DFT results

Calculations on Cd substituting for In in hexagonal Au2InGa2 (P63/mmc) (1 out of 6) with PBE+D3 yield an electronic density of states near the Fermi level (within about 0.4 eV) of 0.340 states/eV per atom.

With r2SCAN meta-GGA, we obtain for the neutral Sb vacancy in rhombohedral SrHfSb2 (R-3m) (calculated in a cell of 28 atoms) an electronic density of states near the Fermi level (within about 0.4 eV) of 0.343 states/eV per atom.

With DFT (PBEsol), we obtain for the neutral Au vacancy (8-fold site) in hexagonal SrAu5 (P6/mmm) (calculated in a cell of 36 atoms) an electronic density of states near the Fermi level (within about 0.4 eV) of 0.350 states/eV per atom.

Calculations on a Zn substitutional in fcc aluminum (1 out of 27) with revTPSS yield an electronic density of states near the Fermi level (within about 0.4 eV) of 0.368 states/eV per atom.

With DFT (PBE), we obtain for a neutral O interstitial in Pd3Li3Al2 (Pmm2) (32-atom cell) an electronic density of states near the Fermi level (within about 0.4 eV) of 0.363 states/eV per atom.

Calculations on rhombohedral Ti2CN (R-3m) with DFT (PBE) yield an electronic density of states near the Fermi level (within about 0.4 eV) of 0.318 states/eV per atom.

Calculations on tetragonal MnCuIn4 (I422) with DFT (PBEsol) (remark: not the ground state) yield an electronic density of states near the Fermi level (within about 0.4 eV) of 0.595 states/eV per atom, a spin polarization around the Fermi energy of -18.98 % and a highest spin moment of any atom of 2.583 μ_B.

Calculations on Bi substituting for Sn (next to 4 S and 2 Te) in Sn2S3Te (Ima2) (25% Bi) with LAK yield an electronic density of states near the Fermi level (within about 0.4 eV) of 0.222 states/eV per atom.

Calculations on monoclinic In5N2P3 (Cm) with r2SCAN meta-GGA yield an electronic density of states near the Fermi level (within about 0.4 eV) of 0.081 states/eV per atom.

Calculations on bcc Fe (Im-3m) with r2SCAN meta-GGA yield an electronic density of states near the Fermi level (within about 0.4 eV) of 0.741 states/eV per atom, a spin polarization around the Fermi energy of -63.65 % and a highest spin moment of any atom of 2.717 μ_B. In experiments on Fe (Im-3m), the ordered moment is 2.18 μB (for Fe, net of 3d and 4s parts, neutron diffraction).

Calculations on As substituting for S (next to 3 Ta) in TaNbS4 (P-6m2) (1 in 16) with PBE+D3(BJ) yield an electronic density of states near the Fermi level (within about 0.4 eV) of 0.639 states/eV per atom.

With optB88-vdW, we obtain for orthorhombic ScNbSe2Te2 (Pmn21) an electronic density of states near the Fermi level (within about 0.4 eV) of 0.415 states/eV per atom.

Calculations on trigonal WTaS3Se (P3m1) with DFT-LDA yield an electronic density of states near the Fermi level (within about 0.4 eV) of 0.353 states/eV per atom.

Calculations on Ni substituting for Fe in monoclinic MnFe2Co (P2/m) (with 12.5% nickel) with DFT (PBE) yield an electronic density of states near the Fermi level (within about 0.4 eV) of 1.230 states/eV per atom, a spin polarization around the Fermi energy of 9.87 %, a net μ_spin per cell of 32.19 μ_B and a highest spin moment of any atom of 2.435 μ_B.

Calculations on the neutral Hf vacancy (6-fold site) in tetragonal Hf3Ge2 (P4/mbm) (calculated in a cell of 30 atoms) with DFT (PBE) yield an electronic density of states near the Fermi level (within about 0.4 eV) of 0.609 states/eV per atom.

With r2SCAN meta-GGA, we obtain for Cu substituting for Fe in tetragonal FePdPb4 (I422) (with 12.5% copper) an electronic density of states near the Fermi level (within about 0.4 eV) of 0.530 states/eV per atom, a spin polarization around the Fermi energy of -25.48 %, a net μ_spin per cell of 19.92 μ_B and a highest spin moment of any atom of 3.059 μ_B.